First-principles data

Crystal  Case  Theory  Remark  log10 of the Mo(110)/Si₃N₄ uptake rate ratio at 150 °C  log10 of the Mo(110)/Si₃N₄ uptake rate ratio at 250 °C  log10 of the Mo(110)/Si₃N₄ uptake rate ratio at 350 °C
bare Mo(110) against amorphous Si₃N₄ having 4.3 NH₂ and 4.3 NH sites per nm²  initial uptake of Mo(CO)6 after the inhibitor trimethoxy(phenyl)silane (100 Pa; a layer with a one-molecule gap in each cell wherever it stays), P_prec = 10 Pa  transition-state theory on r²SCAN+rVV10 (no better than guessing on published processes)  this method missed its lab check on sticking probabilities; first steps on ideal surfaces, not a film's selectivity; one patch of a glass that a learned potential made; the slab has a lower form; this approach missed its lab check on selectivity; uptake on Mo(110) may be too high  11.8  10.3  9.3